Li2IrPtCd2In2 (P-4m2) | DFT (r2SCAN) | product of resistivity and electron mean free path along the least favourable axis 11.7 ×10⁻¹⁶ Ω m²